Compound & Symmetry & System & Method & Remark & Result \\
\hline
peroxide state of self-trapped holes (charge +2) in amorphous Ga-Zn oxide with cation ratio Ga:Zn = 5:1 & - & on atoms within a few Å of an O site at the top of the valence band, originally bonded to Ga at 1.86 Å, Zn at 1.96 Å, Zn at 1.97 Å, Ga at 2.14 Å & hybrid DFT (HSE06) & a learned potential made the glass; not checked against measurements, and a related check on crystals missed; a single hole may be bound too weakly; one site in one model & effective correlation energy U -0.28 eV \\
RuAl & Pm3̄m & point defect Cr_{Ru} & RPBE & - & m_loc(Cr defect), sign relative to the total moment of the cell 2.86 μ_B \\
baddeleyite (ZrO₂) & - & C_{O}–C_{O} complex, charge -2, on the O site with 4 Zr at 2.15 to 2.27 Å and the O site with 3 Zr at 2.05 to 2.16 Å, atom: C with 1 C at 1.52 Å and 4 Zr at 2.13 to 2.29 Å, part of the defect & r2SCAN ΔSCF & such values missed their lab check; less sure, as charge may have moved towards the hole & C 1s BE shift referenced to the C_i defect with charge +4 -10.51 eV; final-state contribution to the C 1s core-level shift relative to interstitial C in charge state +4 -1.48 eV \\
a-Al₂O₃ slab with 7.2 surface OH per nm² & - & reaction WCl5 → WCl4* + Cl*, simulation cell cross-section 1.11 nm² & optB88-vdW//r2SCAN+rVV10 & not checked against measurements; one patch of a glass that a learned potential made; other bonds change too; the product is barely a minimum; the slab has a lower form & ΔE_r for forming the adsorbed products from the non-interacting reactants -1.65 eV \\
Mo(110) with adsorbed Si₂Cl₆ and no other surface species or termination layer & - & coverage 0.89 × 10¹⁴ cm⁻², molecular state & r2SCAN+rVV10 & at best metastable, as a reacted form is lower in r2SCAN+rVV10 & Bader charge on the adsorbate (net, positive for electron loss) -0.41 e; ΔΦ_ads -0.96 eV \\
α-cristobalite SiO2(101) with 4.9 single silanols per nm² & - & reaction O-Mg(C5H5)* + H2O → O-Mg(OH)* + CpH (co-reactant's ligand exchange; following O-H* + MgCp2 → O-Mg(C5H5)* + CpH; the grafted Mg is bonded to one O and one OH of the surface), 1.63 nm² cell & ωB97M-V//r2SCAN+rVV10 with a CCSD(T) cluster correction & not checked against measurements & adsorption energy prior to reaction, negative for binding -0.98 eV; reaction energy after desorption of the gaseous product, relative to the separated reactants -0.11 eV; reaction energy to the adsorbed product state, referenced to the separated reactants, before desorption -0.79 eV; E_des (product) 0.68 eV \\
CH₂CH(a) → CH₂(a) + CH(a), NiAl(110), Al/Ni termination & - & - & harmonic transition-state theory on optB88-vdW//rev-vdW-DF2 & the same calculation in rev-vdW-DF2 missed its lab check on barriers & log10 k_fwd (s⁻¹) at 200 °C 1.1; log10 k_fwd (s⁻¹) at 300 °C 3.2; log10 k_fwd (s⁻¹) at 400 °C 4.7; log10 of the reverse rate coefficient in s⁻¹ per surface site at 300 °C, for unit coverages of the reacting species 6.9 \\
MoCl₅ on F- and NH-terminated β-Si₃N₄(0001) (6.0 and 6.0 per nm², respectively) & - & coverage 0.67 × 10¹⁴ cm⁻², molecular state & RPBE-D3//r2SCAN+rVV10 & not checked against measurements & E_slab+ads − E_slab − E_ads,free -0.49 eV \\
a-InGaZnO (In:Ga:Zn = 3:1:1) & - & In atom (neighbours O at 2.07, 2.17, 2.18, 2.19 and 2.40 Å; H at 1.91 Å; nearest metal Zn at 3.05 Å; 1.91 Å from the defect) at interstitial H (charge 0; as H on metal; nearest metals In at 1.9 Å, Ga at 2.0 Å, Zn at 2.4 Å, In at 3.5 Å and Zn at 3.6 Å) & HSE06 on r2SCAN geometries & a learned potential made the glass; the structure isn't a minimum in HSE06; this method's Ga and In couplings were 30 to 70% too small in two measured radicals; the isotropic part lacks core polarization; this form is never the stable one in HSE06 & ¹¹⁵In hyperfine tensor average (A_xx + A_yy + A_zz)/3 -337 MHz; A_min(¹¹⁵In) (hyperfine principal value of smallest magnitude) -295 MHz; ¹¹⁵In HFCC (intermediate-magnitude principal component) -353 MHz; principal value of A(¹¹⁵In) with the largest magnitude -362 MHz \\
pseudomorphic Ti on Ta(100) & - & - & r2SCAN+rVV10 & - & lattice mismatch strain of the film against bcc (100) at the same volume per atom (positive if the film is stretched) 1.3 % \\
ZrCl₄/MgO(100), clean surface & - & coverage 0.71 × 10¹⁴ cm⁻², molecular state & HSE06-D3//r2SCAN+rVV10 & not checked against measurements; a bond of the surface opens & E_slab+ads − E_slab − E_ads,free -2.95 eV \\
single W atom on freestanding 1T-TiS₂ monolayer with one S vacancy in the top S layer & - & at the energy maximum along the penetration reaction coordinate & r2SCAN+rVV10 & a lower path may be missing; the highest hop lies on one face, not in the crossing & sheet distortion energy (E_dist) 1.63 eV \\
the gas-phase reaction Ga(NEtMe)3 → Ga(NHMe)(NEtMe)2 + C2H4 & - & - & PBE0-D3(BJ) & - & imaginary frequency of the transition state (absolute value) 1016 cm^-1; interatomic distance between carbon and hydrogen in the transition state, for the bond that breaks 1.708 Å; interatomic distance between nitrogen and carbon in the transition state, for the bond that breaks 1.554 Å; d(N-H) of the forming bond in the transition state 1.145 Å \\
Mn_6/TiN(100) (clean surface) & - & without surface reaction & r2SCAN+rVV10 & this method missed its lab check & energy of the heaped or upright form less the flat-lying form 0.14 eV \\
a-InGaZnO (In:Ga:Zn = 2:2:1) & - & Ga atom (bonded to 4 O at 1.81 to 1.87 Å) (the lower in coupling of 2 such), undefected host, quenched structure no. 3 & HSE06 on r2SCAN geometries & such values missed their lab check; a learned potential made the glass & C_Q(⁷¹Ga) -16.8 MHz \\
Sn & I4₁/amd & glide by [001] on the (110) slip plane & RPBE on r2SCAN geometries & not checked against measurements & unstable stacking energy, atoms relaxed only perpendicular to the fault plane 191 mJ/m² \\
clean silicon (001) surface with a 2×1 reconstruction & - & reaction SiH3CH3(g) → SiH2CH3* + H* (dissociative adsorption) at the two atoms of one dimer (bare Ge and bare Ge), periodic surface cell, 2.36 nm² & transition-state theory on rev-vdW-DF2//r2SCAN+rVV10 & r2SCAN+rVV10 missed its lab check on barriers & log10 of the number of barrier crossings per second per free site from the gas at 1 Torr, 400 °C 0.3; log10 of the number of barrier crossings per second per free site from the gas at 1 Torr, 600 °C 0.7; log10 of the number of barrier crossings per second per free site from the gas at 1 Torr, 800 °C 1.1; log10 of the number of barrier crossings per second per free site from the gas at 1 Torr, 1000 °C 1.4; lg(k/s⁻¹), adsorbed state → TS, at 400 °C 7.4; lg(k/s⁻¹), adsorbed state → TS, at 600 °C 8.5 \\
elementary step NH₃* + F* → NH₂* + HF* on C49-phase TiSi₂(021) with Si termination (axis order a < c < b) & - & - & RPBE//rev-vdW-DF2 & - & activation barrier with respect to the separately adsorbed reactants 0.77 eV \\
AlN & - & point defect Nᵢ, charge state +1, S = 1, approximately Cs symmetry & r2SCAN on HSE06 geometries & - & total spin population on the Al atoms 0.14 electrons; total spin population on the N atoms 1.86 electrons \\
a-HfO₂ slab with 6.7 surface OH per nm² & - & reaction O-H* + HfI4 → O-HfI3* + HI at a full inhibitor layer of trimethoxy(propyl)silane (bound by Si(nPr)(OMe)3 + H* → SiC5H13O2* + CH4O; 2.5 per nm²), simulation cell cross-section 1.19 nm² & HSE06-D3(BJ)//r2SCAN+rVV10 & not checked against measurements; one patch of a glass that a learned potential made; the separated products may be too high & overall energy change of reaction from isolated reactants to isolated products -0.75 eV \\
gaseous diethyltellurium (TeEt2) & - & C atom (bonded to 3 H and C; one of 2 alike), isolated gas-phase molecule & r2SCAN ΔSCF on r2SCAN+rVV10 geometries & its lab check passed, but lacked some of these elements & C 1s XPS binding energy on the vacuum scale with single-line experimental calibration 290.64 eV; ΔBE(C 1s) vs. gas-phase CH₄ (reference C bonded to 4 H) -0.20 eV; C 1s initial-state shift vs. C bound to 4 H in CH₄(g) 0.55 eV; final-state effect on the C 1s core-electron binding energy shift from C bonded to 4 H in gaseous CH₄ -0.75 eV \\
brookite TiO2 with 6 Sn for Ti in 8 formula units & - & one quasi-random cell, stress-free & HSE06 on r2SCAN+rVV10 geometries & the same calculation in r2SCAN+rVV10 missed its lab check; these methods wrongly put other TiO2 phases below rutile; the brookite cell's phonons weren't tested & E_rel (rutile reference) 99.8 meV per formula unit \\
second intermediate in the aqueous cleavage of the Si-O bond of Si(OH)F2-OSiH3 (a cluster model of SiO2) by water (helped by H2PO4⁻) & - & 3 further explicit waters, etchant at 1 mol/L, associative path; at this point: adduct & ωB97M-V/SMD//B3LYP-D4 & - & Si-O Wiberg bond order (bond to the leaving group) 0.64; IAO net charge q(Si) of the central atom 1.94 e; IAO charge on the leaving O -1.01 e \\
gas-phase dissociation Rh(allyl)2⁻ → Rh(allyl)⁻ + allyl & - & - & ωB97M-V//ωB97X-D3(BJ) & not checked against measurements & D(0 K) 3.86 eV \\
AlHCl₂* → AlCl₂* + H* on Rh(111) & - & - & harmonic transition-state theory on optB88-vdW//rev-vdW-DF2 & the same calculation in rev-vdW-DF2 missed its lab check on barriers & log10 of the reverse rate coefficient in s⁻¹ per surface site at 300 °C, for unit coverages of the reacting species 12.9; log10 of the reactive sticking probability at 300 °C 0.0 \\
the second intermediate in the aqueous cleavage of the Si-N bond of Si(NH2)3-NHSiH3 (a cluster model of silicon nitride) by HF2⁻ & - & 3 further explicit waters, etchant at 1 mol/L, associative path; at this point: adduct & B3LYP-D4/C-PCM & - & Si–N_LG distance (LG: leaving group) 1.850 Å; length of the new Si-F bond 1.723 Å; angle between the newly bound group and the leaving group at the reaction center 90 degrees \\
AlHI₂(ads) → AlHI(ads) + I(ads) on Al-terminated γ-TiAl(110) & - & - & optB88-vdW//rev-vdW-DF2 & the same calculation in rev-vdW-DF2 missed its lab check & intrinsic activation energy of the surface step, from the adsorbed reactant 0.21 eV; transition-state level on the energy profile, with the gas-phase reactant as zero -2.04 eV \\
gaseous FeCp(SiH3)(CO)⁻ & - & doublet, anion of: carbonyl(cyclopentadienyl)(silyl)iron & ωB97X-D3(BJ) & - & charge on the Fe atom from Hirshfeld population analysis (HPA) -0.07 e; q_Hirshfeld(Cp) -0.31 e; Hirshfeld (stockholder) charge q on the silyl ligand -0.34 e; Hirshfeld charge of the carbonyl ligand -0.27 e; integrated spin density on the Fe atom (Hirshfeld partitioning) 1.09; Hirshfeld spin population on the Cp ligand 0.02 \\
the aqueous cleavage of the Si-O bond of Si(CH3)2(CH2OC(O)(C(CH3)(=CH2)))-OCH2CH3 by acid hydrolysis with H3O⁺ & - & 3 further explicit waters, etchant at 1 mol/L, associative path & ωB97M-V/SMD//B3LYP-D4 & this method missed its lab check & free energy of activation ΔG_act (25 °C, max. rise from reactants or any prior minimum) 64.2 kJ mol⁻¹; base-10 logarithm of the per-bond Eyring rate in s⁻¹ at 25 °C and an etchant concentration of 1 mol L⁻¹ 1.5; log_10 of the per-bond second-order Eyring rate constant (M⁻¹ s⁻¹) at 25 °C in the dilute limit 1.5 \\
a shorted capacitor of polar (Pca21) Hf0.5Zr0.5O2 (001) between W(110) electrodes & - & 8 cation planes thick, ordered alloy, bcc W strained to fit the film, abrupt single-domain model, polarization counted from cubic fluorite, with 1/6 O removed for each outermost cation at its top interface & r2SCAN+rVV10 & not checked against measurements; such voltages were far off in lab checks, mostly with the wrong sign & built-in voltage V_bi (top minus bottom electron barrier, D = 0) -0.09 V \\
an extra Li atom in amorphous Al2SiO5 & - & charge 0, mean over cells' lowest sites & DD-PBE0 on r2SCAN geometries & not checked against measurements; a learned potential made the glass; charge or spin leaves the guest in some cells; an electronic state is unsure & solution energy relative to a free lithium atom -1.58 eV \\
Ge(100)-(2×1), with one OH and one H on each dimer, and every OH on the same side of the row & - & reaction O-H* + GaMe3 → O-GaMe2* + CH4 (first ligand exchange), 1.28 nm² cell & r2SCAN+rVV10 & - & product-state bond length of the newly formed Ga–O bond 1.82 Å \\